First-principles data

Calculations on the H-vacancy pair (Hᵢ–V_O) in cubic yttrium oxide [Ia3̄, cubic] (charge -1, C1 symmetry) with PBEsol at r2SCAN's lattice yield a mean distance from H to 4 Y neighbours (for the defect's H) of 2.300 Å.